GGA-PBEsol gives V₃CS₂ in R-3m, rhombohedral a formation energy per atom of -0.91 eV/atom.
r²SCAN gives Ca₈La₄Ni₃Ti₆N₁₈ in C2/m, monoclinic a formation energy per atom of -1.42 eV/atom.
r²SCAN gives Fe₇Al₈ intermetallic in P4/mmm, tetragonal a formation energy per atom of -0.19 eV/atom.
r²SCAN predicts that SrPd₂Ge₂ (strontium palladium germanide) in I4/mmm, tetragonal has a formation energy per atom of -0.73 eV/atom.